First-principles data

Sr6CaHf(BO3)6 (R-3), substitutional Li on the Sr site (Li_{Sr}) | HSE06 (remark: further charges may be stable) | transition level above valence band (0/-1): 0.85 eV | transition level below conduction band (0/-1): 5.61 eV
Ca13Al14 (C2/m), (110) surface, terminated by a half-occupied layer of CaAl2, with Ca beneath | r²SCAN | tensile surface stress averaged over directions: 1.1 N/m
LaGaTe2 (P2_1/m), substitutional Br on the Te site (Br_{Te}), at (0.7, 0.25, 0.42) on a 2e lattice site | DD-RSH-CAM | transition level above valence band (+1/0): 1.37 eV | transition level below conduction band (+1/0): 0.00 eV
CuCrP2S6 (P2_1/c), (001) surface, terminated by 6 S, with Cu beneath | r2SCAN+rVV10 | surface energy: 0.16 J/m²